C36 HfZn2 (No. 194) / DFT (r2SCAN) / percent change of axes for 1 percent of volume (a): 0.33 / percent change of axes for 1 percent of volume (c): 0.33
hexagonal Al5C3N (No. 194) / DFT (r2SCAN) / percent change of axes for 1 percent of volume (a): 0.31 / percent change of axes for 1 percent of volume (c): 0.38
SrLaAgS3 (Pnma) / r²SCAN+rVV10 / percent change of axes for 1 percent of volume (a): 0.25 / percent change of axes for 1 percent of volume (b): 0.21 / percent change of axes for 1 percent of volume (c): 0.54
tetragonal WMo2O6 (No. 136) / r²SCAN+U / percent change of axes for 1 percent of volume (a): 0.38 / percent change of axes for 1 percent of volume (c): 0.25
orthorhombic B (No. 58) / DFT (r2SCAN) / percent change of axes for 1 percent of volume (a): 0.29 / percent change of axes for 1 percent of volume (b): 0.30 / percent change of axes for 1 percent of volume (c): 0.40
rhombohedral CaHfN2 (No. 166) / DFT (r2SCAN) / percent change of axes for 1 percent of volume (a): 0.32 / percent change of axes for 1 percent of volume (c): 0.36
tetragonal AgAlSe2 (No. 84) / r²SCAN+rVV10 / percent change of axes for 1 percent of volume (a): 0.42 / percent change of axes for 1 percent of volume (c): 0.16
hexagonal CsMo3Se3 (No. 176) / r²SCAN+rVV10 / percent change of axes for 1 percent of volume (a): 0.46 / percent change of axes for 1 percent of volume (c): 0.08